formula	system	theory	remark	change in electron Schottky barrier height on polarization reversal (P away from minus toward the electrode) [eV]
tetragonal P4mm PbTiO3(001) ferroelectric capacitor with Al(001) electrodes under short-circuit boundary conditions	16 cation planes thick, ending in TiO2 below and PbO above, fcc Al strained to fit the film, abrupt single-domain model, at the bottom electrode	PBEsol on r2SCAN+rVV10 geometries	the same calculation in r2SCAN+rVV10 missed its lab check; carriers spilled into the film in r2SCAN+rVV10, so barriers and fields reflect a pinned band edge, not the interface; an electrode reconstructed; sensitive to the k-mesh; includes any change in the interface's bonding	0.35